Computed values

PdPtAgBi [F-43m] by r2SCAN -> average Bader charge of Pd -0.21 e, average Bader charge of Pt -0.64 e, average Bader charge of Ag 0.15 e, average Bader charge of Bi 0.70 e
orthorhombic intermetallic Ba2RhPdBi4 [Amm2] by r2SCAN+rVV10 -> ε′(633 nm) -1.2, ε2 at 633 nm 14
tetragonal yttrium rhodium silver germanide Y2Rh5AgGe2 [P4/mbm] by r2SCAN -> imaginary part of the interband dielectric function at 3 eV 11, imaginary part of the interband dielectric function at 5 eV 7.7
monoclinic tantalum niobium carbide Ta2Nb3C4 [C2/m] by r2SCAN -> nearest-neighbour Ta–C distance 2.14 angstrom, nearest-neighbour Nb–C distance 2.16 angstrom
orthorhombic intermetallic CaAg5Al7 [Imm2] by r2SCAN -> 3d-projected local density of states at the Fermi level per eV per calcium atom 0.35, 4d-projected local density of states at the Fermi level per eV per silver atom 0.047, 3p-projected local density of states at the Fermi level per eV per aluminum atom 0.24
hexagonal intermetallic HfRhIr [P63/mmc] by r2SCAN -> main component Vzz of the EFG tensor at Hf 9.08 ×10²¹ V/m², (Vxx − Vyy)/Vzz at the Hf site 0.00, absolute value of eQV_zz/h at the hafnium nucleus 740 MHz, highest Hf NQR frequency 159 MHz, main component Vzz of the EFG tensor at Rh 12.8 ×10²¹ V/m², (Vxx − Vyy)/Vzz at the Rh site 0.00
Ag7ZnGa2Sn2 [Cmmm] by r2SCAN -> Fermi-level density of states g(EF) in the presence of SOC 0.33 per eV per atom
monoclinic dicopper tin trisulfide [Cc] by r2SCAN -> wavelength of the dip in R(λ) 530 nm, R at the reflectance dip 23 %
Sr6Bi2Al12O27 [R3] by r2SCAN -> Bi 6s orbital occupancy per atom 1.7, VBM-referenced center of mass of the occupied Bi 6s partial DOS -8.09 eV, Bi 6p orbital occupancy per atom 1.4, VBM-referenced center of mass of the occupied Bi 6p partial DOS -2.92 eV, Al 3p orbital occupancy per atom 0.7, VBM-referenced center of mass of the occupied Al 3p partial DOS -3.48 eV
monoclinic hafnium titanium arsenide Hf2Ti3As2 [C2/m] by r2SCAN -> density of states at the Fermi level 0.64 per eV per atom
BiScS3 [R3c] by r2SCAN -> average Bader charge of Bi 1.43 e, average Bader charge of Sc 1.89 e, average Bader charge of S -1.11 e
Cu6GeWS8 [P63mc] by r2SCAN -> valence-band hole effective mass within the ab plane 1.7 m₀, effective mass of holes in the c direction 1.3 m₀